InB3N3P [Amm2], at 2 GPa by DFT (PBEsol) => mean atomic volume 13.7 Å^3/atom
Hg2Sn2AsSb3 [Amm2] by DFT (PBEsol) => formation energy from the elements 0.08 eV per atom
thiourea (CH4N2S) [Pnma], +2.4% uniaxial strain along [001] by r2SCAN+D3(BJ) => electron effective mass 1.41 m_0
AgAlSTe [P1], P1 order with 58% unlike pairs by r2SCAN meta-GGA (remark: doubtful) => harmonic mean of the directional hole effective masses 0.602 m_0
Ag2HgSnS3Se [Pc] by DFT (PBEsol) => mean atomic volume 25.0 Å^3/atom
IrMn8 [I4/mmm] by optB88-vdW (remark: not the ground state; doubtful) => DOS within ~0.2 eV of EF 1.457 states/eV per atom
SrCaS4 [C2/m] by evGW0@PBEsol => calculated band gap 2.30 eV
Cu2Co8In5Ga [I4/mmm] by r2SCAN meta-GGA => magnetization M 0.61 μ_B/atom
monoclinic ScOF, +2% biaxial strain in the (001) plane by DFT (PBEsol) => strain-induced change in total energy 7.505 meV per atom, average in-plane stress (tensile positive) 5.147 GPa
Te2As2Se [R-3m] by MGGAC => calculated band gap 0.97 eV; vs expt.: Te2As2Se (amorphous): optical gap = 0.89 eV (optical absorption edge)
K4Ag3AuZr2S8 [C2], +1.6% uniaxial strain along [001], other dimensions held by DFT (PBEsol) (remark: doubtful) => harmonic mean of the directional hole effective masses 0.759 m_0
Hf2SnSe6 [C2/m] by HSE06 hybrid DFT => calculated band gap 0.99 eV
Ti4Ru6Bi2SbAs [Cm], -3% biaxial strain in the (001) plane by B3LYP (remark: doubtful) => calculated minimum direct band gap 1.048 eV
Co2RuSi2 [R3m] by PET-OMat-S (machine-learned potential) (remark: without LO-TO splitting) => maximum zone-center phonon frequency (no LO-TO splitting) 367 cm⁻¹
Mo2Ir3Co3 [P-6m2] by LDA (VWN) => magnetization M 0.16 μ_B/atom
MoW3Rh8 [Cm], Cm order by r2SCAN meta-GGA => DOS within ~0.4 eV of EF 0.711 states/eV per atom